| Compound | System | Theory | Remark | Result |
|---|---|---|---|---|
| bond-breaking step N2H4* → NH2NH* + H* on oxygen-precovered ruthenium (0001), 11.8 O nm⁻² | 1.02 nm² surface supercell | harmonic transition-state theory on rev-vdW-DF2 | this method missed its lab check on clean surfaces' barriers; any barrier to entering the layer is left out | log₁₀ of the reaction probability per gas-surface collision at 300 °C, without blocking by the layer -2.8 |
| the reaction N2H4* → 2 NH2* on Rh(111) precovered with 1.3 acac per nm² | 1.57 nm² cell, acac: acetylacetonate | harmonic transition-state theory on r2SCAN+rVV10//rev-vdW-DF2 | the same calculation in rev-vdW-DF2 missed its lab check on clean surfaces' barriers; any barrier to entering the layer is left out; the slab's lower magnetic state isn't used | log₁₀ of the reaction probability per gas-surface collision at 300 °C, without blocking by the layer 0.0 |
| the reaction Si2H6* → SiH3SiH2* + H* on Mo(110) precovered with 10.7 O per nm² | 1.12 nm² cell | harmonic transition-state theory on r2SCAN+rVV10//rev-vdW-DF2 | the same calculation in rev-vdW-DF2 missed its lab check on clean surfaces' barriers; the layer has a lower arrangement that the search missed; the barrier may be too low, as DFT didn't follow the whole path; any barrier to entering the layer is left out | log₁₀ of the reaction probability per gas-surface collision at 300 °C, without blocking by the layer 0.0 |
| the reaction Ir(acac)3* → Ir(acac)2* + acac* on Ir(111) precovered with 5.0 O per nm² | 1.61 nm² cell, acac: acetylacetonate | harmonic transition-state theory on optB88-vdW//rev-vdW-DF2 | the same calculation in rev-vdW-DF2 missed its lab check on clean surfaces' barriers; any barrier to entering the layer is left out; DFT didn't follow the whole path; may be too fast, as any rise to the separated fragments isn't counted | log₁₀ of the reaction probability per gas-surface collision at 300 °C, without blocking by the layer -2.5 |
| reaction Al(CH3)2Cl* → Al(CH3)2* + Cl* on Al-terminated θ-CuAl2(001) precovered with 2.2 acac per nm² | 1.83 nm² cell, acac: acetylacetonate | harmonic transition-state theory on optB88-vdW//rev-vdW-DF2 | the same calculation in rev-vdW-DF2 missed its lab check on clean surfaces' barriers; the layer has a lower arrangement that the search missed; the saddle has no imaginary mode on a rigid slab; the surface itself rearranges; any barrier to entering the layer is left out; may be too fast, as any rise to the separated fragments isn't counted | log₁₀ of the reaction probability per gas-surface collision at 300 °C, without blocking by the layer 0.0 |
| bond scission in MoOCl4* giving MoOCl3* + Cl* on Si-terminated tetragonal MoSi2(112) after adsorption of an additional 16.9 Si atoms nm⁻² | 1.24 nm² surface supercell | harmonic transition-state theory on optB88-vdW//rev-vdW-DF2 | the same calculation in rev-vdW-DF2 missed its lab check on clean surfaces' barriers; the layer has a lower arrangement that the search missed; the saddle has no imaginary mode on a rigid slab; the surface itself rearranges; counts from the reactant's rearranged layer; the saddle is mainly another motion than the bond's breaking; may be too fast, as any rise to the separated fragments isn't counted | reactive sticking coefficient at 300 °C (log10) 0.0 |